PET-MAD-S 1.6 (machine-learned potential) predicts that AgHg₂InS₃Se in Cm, No. 8 has an energy of formation of -0.40 eV per atom.